DFT results

| Compound | System | Functional | Shortest Ru-N bond in the coordination sphere of the central atom [Å] | Largest Ru-N separation between central Ru and a ligand N [Å] | IAO atomic charge at the Ru center [e] | q_Bader(Ru), central atom [e] |
|---|---|---|---|---|---|---|
| gaseous Ru(guan)3 | guan: N,N'-diisopropyl-2-dimethylamidoguanidinato | PBE0-D3(BJ) | 2.072 | 2.113 | 1.02 | 1.39 |